Computed values

MoN6W5 [No. 44]
functional: PBEsol
computed bandgap: 0.0 eV

MoSe4W [No. 187]
functional: rev-vdW-DF2
lowest optical-branch frequency at the BZ center (negative for an imaginary mode): 24.06 cm⁻¹

Cd2MgO4Sn [No. 38], +2% strain along [010], no Poisson relaxation
functional: LAK
computed bandgap: 1.0 eV

Al3As2P [No. 156]
functional: GFN1-xTB (tight binding)
compression modulus: 69 GPa